Computed values

Q: What does r2SCAN+rVV10 give for Na3BaYb2BiSb2 in Amm2?
A: The states at the Fermi level per eV per atom of its element (Sb 5p) is 0.004.

Q: What does DFT (r2SCAN) give for YPd3Zn2 in P6_3/mmc?
A: The volume is 16.9 Å³ per atom.

Q: What does DFT (r2SCAN) give for HfZrCSb in P6_3mc?
A: The states at Fermi level with spin-orbit coupling is 0.46 per eV per atom.

Q: What does r2SCAN+rVV10 shifted to the HSE06 gap give for Rb2PuO2Br4 in C2/m?
A: The refractive index at 589 nm (at 42° from c) is 1.82, the refractive index at 589 nm (at 41° from a) is 1.95 and the refractive index at 589 nm (along b) is 2.04.

Task: estimate the DFT (r2SCAN) result for Gd2CuZnAs2O2 in P-4m2.
Answer: states at the Fermi level per eV per atom of its element (O 2p) 0.023

Q: What does DFT (r2SCAN) give for YSc3S4 in Cmmm?
A: The mean Bader basin volume (Y) is 14.5 Å³, the mean Bader basin volume (Sc) is 11.0 Å³ and the mean Bader basin volume (S) is 25.2 Å³.

Task: estimate the DFT (r2SCAN) result for VMoPd3 in C2/m.
Answer: states at the Fermi level per eV per atom of its element (V 3d) 1.36, states at the Fermi level per eV per atom of its element (Mo 4d) 1.08 and states at the Fermi level per eV per atom of its element (Pd 4d) 0.38

Task: estimate the r2SCAN+U+rVV10 result for Tl2WOCl5 in I4mm.
Answer: distance to the next valence band of its spin 0.66 eV

Task: estimate the hybrid DFT (HSE06) result for Cs2BiSb2 in Fmmm.
Answer: calculated least direct gap 0.44 eV, calculated band gap with spin-orbit coupling 0.42 eV and calculated least direct gap with spin-orbit coupling 0.42 eV

Q: What does hybrid DFT (HSE06) give for Li2ScNpCl8 in P2/m?
A: The calculated band gap is 2.69 eV.

Task: estimate the DFT (r2SCAN) result for AcRhSiN in P4/nmm.
Answer: mean Bader charge (Ac) 1.92 e, mean Bader charge (Rh) -1.08 e, mean Bader charge (Si) 1.29 e and mean Bader charge (N) -2.13 e

Q: What does DFT (r2SCAN) give for HfRhPdGa in I-4m2?
A: The quadrupole coupling size (Ga) is 5.25 MHz and the highest NQR line (Ga) is 2.62 MHz.

Q: What does DFT (r2SCAN) give for YZrMo4 in F-43m?
A: The permittivity at 633 nm (ε1) is -4.2 and the permittivity at 633 nm (ε2) is 38.

Q: What does r2SCAN+rVV10 give for BiRuO5 in P1?
A: The mean Bader basin volume (Bi) is 18.3 Å³, the mean Bader basin volume (Ru) is 10.7 Å³ and the mean Bader basin volume (O) is 15.4 Å³.

Q: What does DFT (r2SCAN) give for Sr2Cu4AlSi in P-3m1?
A: The nearest neighbours (Cu–Si) is 2.44 Å, the nearest neighbours (Cu–Al) is 2.45 Å and the nearest neighbours (Sr–Cu) is 3.00 Å.

Task: estimate the DFT (r2SCAN) result for BaAu4Sn in C2/m.
Answer: electrons per atom (filled shells, Sn 5p) 3.0 and band centre from the Fermi level (filled shells, Sn 5p) -3.34 eV

Task: estimate the r2SCAN+U+rVV10 result for MnVI6 in C2/m.
Answer: field gradient Vzz (Mn) -1.18 ×10²¹ V/m², field gradient's asymmetry (Mn) 0.36, quadrupole coupling size (Mn) 9.41 MHz, highest NQR line (Mn) 2.76 MHz, field gradient Vzz (V) -6.38 ×10²¹ V/m² and field gradient's asymmetry (V) 0.62

Q: What does DFT (r2SCAN) give for Nb3Co5B2 in P4/mbm?
A: The electrons per atom (filled shells, Nb 4d) is 4.3, the band centre from the Fermi level (filled shells, Nb 4d) is -2.75 eV, the electrons per atom (filled shells, Co 3d) is 7.7, the band centre from the Fermi level (filled shells, Co 3d) is -2.54 eV, the electrons per atom (filled shells, B 2p) is 2.8 and the band centre from the Fermi level (filled shells, B 2p) is -4.33 eV.

Q: What does DFT (r2SCAN) give for ScZrP2 in R-3m?
A: The volume is 18.6 Å³ per atom.

Task: estimate the r2SCAN+rVV10 result for FrK2Cu3As2 in R-3m.
Answer: volume 25.8 Å³ per atom

Task: estimate the DFT (r2SCAN) result for YScNi2Al in Imm2.
Answer: plasma frequency 3.86 eV, rms Fermi velocity 4.15 ×10⁵ m/s, resistivity times mean free path 14.6 ×10⁻¹⁶ Ω m², lowest plasma frequency 2.43 eV, highest plasma frequency 5.12 eV and resistivity times mean free path along best axis 9.67 ×10⁻¹⁶ Ω m²

Q: What does DFT (r2SCAN) give for La5Ga2Sn in I4/mcm?
A: The net spin moment (with spin-orbit coupling) is 0.41 μB per formula unit.

Task: estimate the DFT (r2SCAN) result for CN in Pnnm.
Answer: electron density of states mass 3.1 m_e, effective density of conduction states at 300 K 1.3e+20 per cm³, distance to the next conduction band 0.00 eV, hole mass 0.62 m_e, hole density of states mass 0.72 m_e and effective density of valence states at 300 K 1.5e+19 per cm³

Task: estimate the DFT (r2SCAN) result for TaRhGa in P63/mmc.
Answer: colour CIELAB (L*) 79, colour CIELAB (a*) 1, colour CIELAB (b*) -1 and colour CIELAB (C*) 2